Simulation summary

## Zr4GaSi7 (space group Imm2)
r²SCAN results
formation enthalpy: -0.66 eV/atom

## Mg11V10O21 (space group C2/m)
HSE06 results
calculated direct band gap: 3.17 eV